Simulation summary

Task: estimate the r2SCAN+rVV10 result for Ba$_2$ZnAsP [Pmmn, orthorhombic].
Answer: computed electronic band gap 0.3 eV

Q: What does DFT (r2SCAN) give for Sr2ZrTaO6 [C2/m]?
A: The Drude plasma energy ħΩ_p is 3.48 eV, the RMS Fermi velocity is 5.29 ×10⁵ m/s, the ρ$_{0λ}$ product is 21.4 ×10⁻¹⁶ Ω m², the ω$_p$,min is 3.34 eV, the largest principal plasma frequency is 3.59 eV and the resistivity–mean free path product along the best axis is 20.5 ×10⁻¹⁶ Ω m².

Q: What does DFT (r2SCAN) give for Mn$_3$Pt$_5$ [Cmmm, orthorhombic]?
A: The bulk modulus B$_0$ is 200 GPa.

Task: estimate the DFT (r2SCAN) result for La$_6$Sn$_2$Si [Amm2, orthorhombic].
Answer: mean Bader atomic volume of lanthanum 28.6 Å³, mean Bader atomic volume of tin 42.1 Å³ and mean Bader atomic volume of silicon 34.2 Å³